First-principles data

Compound  Space group  System  Method  Remark  Result
Ag2CaSrAs2  P-3m1  -  DFT-PBEsol  -  bulk modulus 59 GPa
MgCa2O3(001) surface  Immm  4.9 Å thick  DFT-r2SCAN  -  electron affinity 1.35 eV
ZnMgSe2  Cm  point defect Cd_Zn (site 1 of 4), 1-in-8 replacement  DFT-r2SCAN  -  lattice constant a 27.92 Å; lattice constant b 4.125 Å; lattice constant c 7.147 Å; mean distance from the doped site to its 4 nearest neighbours 2.626 Å; change in volume per atom 1.502 %
plutonium(010) surface  Fddd  4.1 Å thick  optB86b-vdW  -  work function 3.46 eV
Zn3HgBe2S6(100) surface  C2  16.7 Å thick  DFT (LDA)  doubtful: it includes the strain energy of another functional's geometry  surface energy 0.80 J/m²
Al2NbZr3C2(11-20) surface  P3m1  6.5 Å thick  DFT-r2SCAN  -  work function 3.01 eV
In4ZnMgO8  R3m  point defect Cd_In (4-fold site), 12.5% Cd doping  DFT-PBEsol  -  net spin moment of the cell 0.993 μB; largest spin moment on one atom 0.126 μB
Sr4SbBr5(010) surface  C2/m  4.6 Å thick  DFT-HSE06  -  ionization potential 4.57 eV